Simulation summary

F on O's site in amorphous In-Ga-Zn oxide (In:Ga:Zn = 2:1:3) (mean over sites) was studied in HISS (remark: a learned potential made the glass; not checked against measurements; some of its traps are shallow in r2SCAN, and may ionise in a larger cell), where its transition level below conduction band (+1/-1) equals -0.75 eV. the decomposition of adsorbed CH3CH2C to adsorbed CH3CHC and adsorbed H on silicon-terminated TiSi(210) (indexed with b < c < a) was studied in r2SCAN+rVV10//rev-vdW-DF2 (remark: not checked against measurements), where its reaction energy (each species adsorbed separately) equals 0.31 eV. A Ga atom (bonded to 4 O; 2.43 Å from the defect) at interstitial H (charge +1; as a hydroxyl; nearest metals Ga at 2.4 Å, Zn at 2.5 Å, In at 2.9 Å, Zn at 2.9 Å and Zn at 3.0 Å) in amorphous InGaZnO4 of low density (5.24 g/cm³) was studied in r2SCAN (remark: not checked against measurements; a learned potential made the glass; includes a lasting rearrangement of the glass; without the cell's charged background, about 0.2 eV higher per unit of positive charge; with the core hole its sign may differ), where its initial-state Ga 1s binding-energy shift (relative to its element's mean in the defect-free film) equals 0.36 eV and its initial-state Ga 1s binding-energy shift (relative to the same atom without the defect) equals 0.31 eV. Within r2SCAN+rVV10, amorphous Al2O3 with 7.2 F per nm², with adsorbed B2H6 (undissociated, 0.90 molecules/nm²) (remark: one small patch, and a learned potential made the glass; the surface is metastable, as it has a lower form) is found to have a deformation energy of the surface of 0.11 eV, a deformation energy of the adsorbate of 0.05 eV, an interaction energy of the deformed adsorbate and surface of -0.73 eV and a nonlocal dispersion term of the adsorption energy of -0.17 eV.